Computed values

## CaBi2O4 [C2/m], La on Ca's site, in the growth that favours it most
r2SCAN with HSE06 band edges results
formation energy with Fermi level in mid gap: 0.10 eV

## MgSeTeZn [R3m], vacant selenium site
DFT-HSE06 results
transition level above valence band (+2/0): 0.86 eV
transition level below conduction band (+2/0): 1.68 eV
transition level above valence band (0/-1): 2.31 eV
transition level below conduction band (0/-1): 0.22 eV

## MgSe4Y2(111) surface [Fd-3m], a half-occupied layer of Y termination above Mg, from the bulk band edges
DFT-HSE06 results
ionization energy: 5.46 eV

## ilmenite-type zinc metastannate [R-3], fluorine substitutional on oxygen, defect formation energy minimized over growth conditions
r2SCAN with HSE06 band edges results
formation energy with Fermi level in mid gap: -1.04 eV